{"formula": "Bi₂O₂S (bismuth oxysulphide)", "sg": "I4/mmm", "xc": "CHGNet 0.3.0 (machine-learned potential)", "atomic volume [A^3/atom]": 18.2}